When Ga3 Hf1 (space group Pm-3m) (without spin polarization) is calculated with GGA-PBE, the bulk modulus is 96 GPa.
When rubidium metaarsenite (space group Pbcm) is calculated with r²SCAN, the formation energy is -1.64 eV per atom.
We ran r2SCAN+rVV10 on Lu1 Na1 Te2 (space group I4₁/amd) and found that its density is 6.39 g/cm³, its energy above competing phases is 57 meV/atom and its cohesive energy is 4.12 eV/atom.
When As1 Pd1 U1 (space group C2/m) is calculated with r²SCAN, the density is 11.12 g/cm³, the cohesive energy is 5.05 eV/atom and the states at Fermi level is 0.512 per eV per atom.
When Pb2EuSbO6 (space group R-3) is calculated with GGA-PBEsol, the energy to lift an f electron into the empty bands, in the Hubbard-I limit is 7.8 eV.
We ran r2SCAN+rVV10 on C6 N14 Si6 W3 (space group P-62m) (without spin polarization) and found that its density is 5.76 g/cm³ and its cohesive energy is 6.55 eV/atom.
We ran r²SCAN on Ba1 Ca1 Ga4 O8 (space group Imm2) and found that its density is 4.97 g/cm³, its energy above competing phases is -9 meV/atom and its cohesive energy is 5.20 eV/atom.
When ScCo6SiP3 (space group P-6m2) is calculated with r²SCAN, the shear modulus is 111.3 GPa and the Young's modulus is 283 GPa.
When half-Heusler TiNiGe (space group F-43m) is calculated with r²SCAN, the calculated band gap is 0.75 eV.
When tantalum tetraboride (space group Cmcm) is calculated with r²SCAN, the density is 9.05 g/cm³, the cohesive energy is 6.87 eV/atom and the states at Fermi level is 0.208 per eV per atom.
When F4 In1 Ni1 (space group Amm2) is calculated with r2SCAN+U, the calculated least direct gap is 2.57 eV.
We ran HSE on lithium fluoride (space group P6₄22) and found that its calculated least direct gap is 10.28 eV, its density is 2.40 g/cm³ and its energy above competing phases is 65 meV/atom. In experiments on LiF (Fm-3m), the band gap is 13.7 eV (single crystal, direct). In experiments on LiF (cubic, Fm-3m), the density is 2.64 g/cm³ (298 K).
We ran G0W0 from r2SCAN on Cs2 Se3 (space group Cmc2₁) and found that its least direct gap by G0W0 from r2SCAN is 2.34 eV and its excess of the least direct gap over the band gap by G0W0 from r2SCAN is 0.06 eV.
When Br3 I5 Nb2 (space group P1) is calculated with HSE, the calculated band gap is 1.40 eV.
When W3Te2SeS3 (space group Cm) is calculated with r2SCAN+D4, the magnetic moment is 0.00 μB per atom.
We ran r²SCAN on Hf1 Ti4 Zr1 (space group P3m1) and found that its volume is 19.1 Å³ per atom.